{"compound": "Si dangling bond (backed by two O and one Si) with B in place of the Si near the interface of SiO2 on Si(111)", "system": "distance from interface 1 into the amorphous SiO2: 1.4 Å", "method": "hybrid DFT (HSE06)", "remark": "one site in one model; its depth differs with its charge", "net magnetic moment (spin only) in charge state +2 [μ_B]": 0.00, "nearest-neighbor distance of the B atom, to O, charge state +2 [angstrom]": 1.334, "IAO partial charge on B (charge state +2) [e]": 0.76}
{"compound": "O vacancy with added H near the interface of SiO2 on Si0.75Ge0.25(001) strained to Si", "system": "distance from interface 1 into the amorphous SiO2: 0.4 Å", "method": "hybrid DFT (HSE06)", "remark": "one site in one model; its depth differs with its charge", "net magnetic moment (spin only) in charge state 0 [μ_B]": 1, "nearest-neighbor distance of the H atom, to Si, charge state 0 [angstrom]": 1.454, "IAO partial charge on H (charge state 0) [e]": -0.19, "Hirshfeld spin on the main spin-bearing atom, Si, q = 0 [μ_B]": 0.55}
{"compound": "interstitial H near the interface of Al2O3 on cation-terminated In0.5Ga0.5As(001)", "system": "0.1 Å into the amorphous Al2O3 from interface 1, the upper cation-terminated (001) face of In0.5Ga0.5As against Al2O3, bonded to 1 O at charge +1, bonded to 1 O at charge -1", "method": "hybrid DFT (HSE06)", "remark": "one site in one model; the H stays a proton, with its electrons on the stack's own atoms", "net magnetic moment (spin only) in charge state 0 [μ_B]": 1, "nearest-neighbor distance of the H atom, to O, charge state 0 [angstrom]": 1.004, "IAO partial charge on H (charge state 0) [e]": 0.39, "Hirshfeld spin on the main spin-bearing atom, In, q = 0 [μ_B]": 0.32}
{"compound": "complex of one oxygen vacancy and 2 hydrogen atoms near the m-HfO2(001)/a-SiO2 interface", "system": "0.2 Å from interface 1 in m-HfO2", "method": "hybrid DFT (HSE06)", "remark": "one site in one model; the passivant doesn't stay bonded at the defect", "net magnetic moment (spin only) in charge state +3 [μ_B]": 1, "Hirshfeld spin on the main spin-bearing atom, Si, q = +3 [μ_B]": 0.57}